First-principles data

* Co2B (I4/mcm): DFT (r2SCAN) bulk modulus 281 GPa
* Zr2CoCuGe2 (P21/m): DFT (r2SCAN) bulk modulus 145 GPa
* Ba4TiN4 (P-1): DFT (r2SCAN) bulk modulus 53 GPa
* TmNb2B6 (P6/mmm): DFT (r2SCAN) bulk modulus 254 GPa
* Sc5Rh2Ga4 (Pbam): DFT (r2SCAN) bulk modulus 97 GPa
* PtCu24Al7 (Imm2): DFT (r2SCAN) bulk modulus 157 GPa
* LaY15Au16 (Fm-3m): DFT (r2SCAN) bulk modulus 93 GPa
* Nd2SbO2 (I4/mmm): DFT (r2SCAN) bulk modulus 73 GPa
* YSc2Te (Cmcm): DFT (r2SCAN) bulk modulus 66 GPa
* IrPSe (P213): DFT (r2SCAN) bulk modulus 187 GPa
* CuFeO3 (R-3): r2SCAN+U+rVV10 bulk modulus 213 GPa
* Li2GeN2 (I-42d): DFT (r2SCAN) bulk modulus 111 GPa